r2SCAN gives an In atom (bonded to 5 O; 3.85 Å from the defect) at interstitial H (charge -1; as H on metal; nearest metals In at 1.9 Å, In at 2.1 Å, In at 2.9 Å, In at 3.0 Å and Zn at 3.4 Å) in amorphous In-Ga-Zn oxide (In:Ga:Zn = 4:1:1) (remark: such values missed their lab check, which had only other elements; a learned potential made the glass; usually not the lowest form at this charge) a C_Q(¹¹⁵In) of -140 MHz and a quadrupolar asymmetry parameter ηQ of 0.66.